First-principles data

With HSE06, we obtain for Cd2Zn3SSe4 in No. 160 a calculated max. energy gap near EF of 1.853 eV and a calculated ε(lowest unoccupied) − ε(highest occupied) of 1.853 eV.
With LDA, we obtain for Sb incorporated on the Ta sublattice (Sb_Ta) (site 1 of 2) in 4Hb-tantalum disulfide (1 in every 12 substituted) (remark: doubtful: it includes the strain energy of another functional's geometry) a substitution energy E_sub of 4.25 eV.
With HSE06, we obtain for a (1 1 0)-oriented surface of ZrGeO4 (zirconium germanate) in No. 141 (9.5 Å thin film) an electron affinity of 3.46 eV.
Calculations on neutral antisite Ag on the Zn sublattice (Ag_Zn) (site 2 of 3) in Ba2MgAg3Zn4 in No. 115 (30-site supercell, all Δμ = 0 relative to the elemental phases) with PBEsol yield a defect formation energy of 0.09 eV.
Calculations on CoPtGe4 in No. 166 with HSE06 yield a mean density of states in a window of roughly ±0.2 eV centred on EF of 0.202 states/eV per atom.
Calculations on N incorporated on the O sublattice (N_O) (next to 1 Ir and 1 W) in NbWIrO9 in No. 143 (1 in every 27 substituted) with LDA (remark: doubtful: it includes the strain energy of another functional's geometry) yield a substitution energy E_sub of 3.39 eV.
Calculations on the (111) surface of ScRh3 in Pm-3m (6.7 Å film) with r2SCAN yield an electron work function of 4.38 eV.
With r2SCAN+D3(BJ), we obtain for a sheet of BiSF in No. 156 (layer number N = 1) (remark: doubtful) an electron affinity of 4.95 eV.